{"compound": "Si(110) covered with hydrogen except at the reacting site", "system": "band of the Si-H stretch of SiH bonded to three Si (one mode per cell) at the reacting site after the step GeH3* → GeH* + H2(g) (at two bonded surface atoms (Si-GeH3 and Si-H)), 1.3 nm² supercell", "method": "r2SCAN+rVV10", "remark": "the product may have lower forms", "mean length of the stretching bonds [Å]": 1.487, "Cartesian force constant between the bond's two atoms (along the bond) [eV/Å²]": 16.3}